We ran rMS-RPBEl on the Fe_Mo defect in Nb2MoRu (space group Fm-3m) (1 of 8 replaced) and found that its density of states within about 0.4 eV of the Fermi level is 0.512 states/eV per atom, its spin polarisation near the Fermi level is 4.15 %, its net spin moment of the cell is 1.843 μB and its largest spin moment on one atom is 2.045 μB. We ran HSE06+D3(BJ) on the Br_Se defect in SbSeCl (space group P63mc) (1 of 18 replaced) (remark: doubtful) and found that its substitution energy is 0.3 eV. When Al3In2GaSe6 (space group Cm) is calculated with rev-vdW-DF2, the energy of formation is -0.6 eV per atom. We ran r2SCAN on the W_Hf defect (13-fold site) in Hf5Te4 (space group I4/m) (1 of 15 replaced) and found that its substitution energy is 2.1 eV.